First-principles data

amorphous form of InGaZnO$_{4}$, O atom (neighbours Ga at 1.87 Å (which has 4 O), Ga at 1.92 Å (5 O), In at 2.09 Å (5 O); 2.91 Å from the defect) at an O vacancy (charge 0; the missing O was bonded to 2 In and 1 Ga; nearest metals In at 1.4 Å, Ga at 1.7 Å, In at 2.2 Å, Ga at 3.7 Å and Ga at 3.7 Å)
functional: r²SCAN with a full core hole
remark: such values missed their lab check; a learned potential made the glass
ΔE$_{onset}$ (O K-edge XAS, relative to the same atom without the defect): -1.11 eV
defect-induced shift of the same atom's O K-edge absorption centroid: -0.11 eV